First-principles data

## Cs3AuSe in #194
PET-OMAD-S (machine-learned potential) results
formation energy: -0.52 eV per atom